First-principles data

Pb4Se3S (space group Pm-3m) was studied in PET-OMAD-S (machine-learned potential) (remark: doubtful: the cell and its end members may not have kept one structure), where its formation energy referenced to the Fm-3m phases of PbS and PbSe equals 8.087 meV/atom.

Pb2SeS (space group P4/mmm) was studied in HSE06 (remark: doubtful: it includes the strain energy of another functional's geometry), where its formation energy referenced to the Fm-3m phases of PbS and PbSe equals 11.86 meV/atom.

Pb4SeS3 (space group Pm-3m) was studied in LDA, where its formation energy referenced to the Fm-3m phases of PbS and PbSe equals 10.06 meV/atom.